DFT results

Sr4SbAs (Cmcm)
functional: GAM
polycrystalline shear wave velocity: 2.141 km s⁻¹
Debye temperature from elastic wave velocities: 210.0 K

ZnSiN2 (zinc silicon nitride) (I-42d)
functional: r2SCAN
volumetric mass density: 4.922 g/cm^3
mean NN distance: 1.820 Å
lattice parameter a: 4.444 Å
c: 8.301 Å
average N-site bond length (4 nearest neighbors): 1.894 Å

ScZn3GaS6 (R3m)
functional: HSE06
calculated lowest direct bandgap: 0.680 eV
reciprocal of the direction-averaged inverse hole effective mass: 0.503 m₀

β-cristobalite silicon dioxide (I-42d), (001) biaxial strain, ε = +1.6%
functional: BKS (force field)
remark: doubtful
elastic strain energy: 3.650 meV per atom
average in-plane stress (tensile positive): 2.155 GPa

PdAgC2 (R-3m)
functional: MACE-MPA-0 (machine-learned potential)
remark: doubtful: it relaxed to a cell whose proportions differ from the given one's by over 8%
second-order elastic constant C44: 20.43 GPa
νH: 0.408
aggregate compressional wave velocity VP: 4.068 km s⁻¹
polycrystalline shear wave velocity: 1.605 km s⁻¹
Debye temperature from elastic wave velocities: 226.4 K

Sn2O3 (P21/c)
functional: r2SCAN
cell volume per atom: 14.0 Å3/atom

In2Te (Cmcm), (100) biaxial strain, ε = -2%
functional: HISS+SOC
density of states within about 0.2 eV of the Fermi energy: 0.282 states/eV per atom
elastic strain energy: 4.157 meV per atom
average in-plane stress (tensile positive): -1.139 GPa

Cd4Zn2SeS3Te2 (C2)
functional: PBEsol
cell volume per atom: 26.1 Å3/atom

FeCoNi2 (P4/mmm), (001) biaxial strain, ε = +2%
functional: LDA
net magnetization: 1.33 μB/atom

AgCoP (F-43m)
functional: MACE-MPA-0 (machine-learned potential)
second-order elastic constant C11: 195.8 GPa
second-order elastic constant C12: 81.95 GPa
second-order elastic constant C44: -2.78 GPa

Sc3Pd2Mg (P4/mmm)
functional: r2SCAN
cell volume per atom: 19.5 Å3/atom

Al3SbS4Se2 (Cm)
functional: HSE06
volumetric mass density: 3.057 g/cm^3
mean NN distance: 2.314 Å
lattice parameter a: 12.06 Å
unit-cell parameter b: 6.885 Å
c: 7.911 Å
β (conventional cell): 126.0 deg